Computed values

α-cristobalite SiO2(101) with 4.9 single silanols per nm², band of the C-H stretch of CH2 bonded to two C (the lower in wavenumber of 2 such; one mode per cell) at the reacting site after the step Ru(chd)(CO)3 → Ru(chd)(CO)2* + CO (chd = 1,3-cyclohexadiene), 1.6 nm² cell / DFT-PBEsol (remark: not checked against measurements; the product may have lower forms) / infrared intensity (per cell, field normal to the surface) 2.2 km/mol